Simulation summary

According to r2SCAN, In substituting for Ti at the unstable stacking fault for 1/3[$\bar{1}$2$\bar{1}$0] slip on (10$\bar{1}$0) in Ti in P6$_3$/mmc, No. 194 (remark: this method probably overstates the magnetism) has a d$_{min}$(In–X) at the site nearest the fault plane, X = any neighboring atom of 2.815 Å and a d$_{NN}$(In) far from the fault of 2.906 Å.
At the r2SCAN level, an extra In atom in densified amorphous SiO2 (charge +2, mean over cells' lowest sites) (remark: this method missed its lab check; the glass is a bond-switching model) shows a separation of the indium atom from its closest neighbor of 2.33 Å.
According to r2SCAN, substitutional In on the B site at the B-core 30° Shockley partial in BAs in F$\bar{4}$3m, No. 216 (Burgers vector 1/6⟨112⟩, line along ⟨110⟩, glide plane (111), core structure: glide set, with its core atoms paired along the line, one defect per 13.5 Å of line) has a shortest interatomic distance to In at the core in charge state 0 of 2.44 Å, a Löwdin Q(In), core site, charge state 0 of 0.18 e, a distance from the dislocation core center to the most stable site, q = 0 of 2.9 Å and a ΔV/V (Voronoi) of its most favorable site in the clean core (q = 0) of 6.6 %.